Simulation summary

| crystal | system | theory | remark | result |
|---|---|---|---|---|
| gaseous GaMe2(acac) | name: (acetylacetonato)dimethylgallium | PBE0-D3(BJ)//ωB97X-D3(BJ) | not checked against measurements | vertical IE 8.27 eV; IP_ad 8.02 eV; EA_ad 0.42 eV; anion vertical electron detachment energy (VEDE) 0.79 eV |
| gaseous Ru(PF3)4 | name: tetrakis(trifluorophosphine)ruthenium | PBE0-D3(BJ)//ωB97X-D3(BJ) | not checked against measurements | vertical IE 8.46 eV; IP_ad 7.43 eV; vertical electron affinity EA_v 1.87 eV; EA_ad 2.92 eV; anion vertical electron detachment energy (VEDE) 3.92 eV |
| gaseous ZnCpEt | name: (cyclopentadienyl)(ethyl)zinc | PBE0-D3(BJ)//ωB97X-D3(BJ) | not checked against measurements | vertical IE 8.49 eV; IE_ad (rearranged cation structure) 8.04 eV |
| gaseous CrOBr | name: bromooxochromium | B2GP-PLYP-D3(BJ)//ωB97X-D3(BJ) | not checked against measurements; spin-contaminated | vertical IE 9.66 eV; vertical electron affinity EA_v 2.06 eV; EA_ad 2.28 eV; anion vertical electron detachment energy (VEDE) 2.27 eV |
| gaseous AlCl(OiPr) | name: chloro(isopropoxo)aluminium | r²SCAN-D4//ωB97X-D3(BJ) | not checked against measurements | vertical IE 8.47 eV; IE_ad (rearranged cation structure) 7.11 eV; vertical electron affinity EA_v 1.20 eV; EA_ad 1.77 eV; anion vertical electron detachment energy (VEDE) 2.27 eV |
| gaseous IrCl4 | name: iridium tetrachloride | r²SCAN-D4//ωB97X-D3(BJ) | not checked against measurements | vertical IE 10.33 eV; IP_ad 9.23 eV; vertical electron affinity EA_v 3.98 eV; EA_ad 4.14 eV; anion vertical electron detachment energy (VEDE) 4.21 eV |
| gaseous GaF3(SMe2) | name: (dimethyl sulfide)trifluorogallium | B2GP-PLYP-D3(BJ)//ωB97X-D3(BJ) | not checked against measurements | vertical IE 11.11 eV; AIE (cation is a loosely bound fragment complex) 9.57 eV; adiabatic electron affinity for forming the anion as weakly bound fragments 1.16 eV; VDE (fragmented anion, loosely held together) 4.89 eV |
| gaseous TiMe2 | name: dimethyltitanium | PBE0-D3(BJ)//ωB97X-D3(BJ) | not checked against measurements | vertical IE 6.84 eV; IP_ad 6.68 eV; vertical electron affinity EA_v 0.41 eV; EA_ad 0.46 eV; anion vertical electron detachment energy (VEDE) 0.46 eV |
| gaseous LiBr | name: lithium bromide | r²SCAN-D4//ωB97X-D3(BJ) | not checked against measurements | vertical IE 9.28 eV; IP_ad 9.02 eV; vertical electron affinity EA_v 0.64 eV; EA_ad 0.69 eV; anion vertical electron detachment energy (VEDE) 0.72 eV |
| gaseous CrF3 | name: chromium trifluoride | B2GP-PLYP-D3(BJ)//ωB97X-D3(BJ) | not checked against measurements | vertical IE 11.54 eV; IP_ad 11.33 eV; vertical electron affinity EA_v 1.38 eV; EA_ad 2.50 eV; anion vertical electron detachment energy (VEDE) 3.64 eV |
| gaseous AlH3 | name: aluminium trihydride | ωB97M-V//ωB97X-D3(BJ) | - | vertical IE 11.34 eV; IP_ad 10.37 eV |
| gaseous Mo(C2H4)(CO) | name: carbonyl(ethylene)molybdenum | B2GP-PLYP-D3(BJ)//ωB97X-D3(BJ) | not checked against measurements; a ground state's spin is unsure | vertical IE 6.97 eV; IP_ad 6.40 eV; vertical electron affinity EA_v 0.57 eV; EA_ad 1.12 eV; anion vertical electron detachment energy (VEDE) 0.95 eV |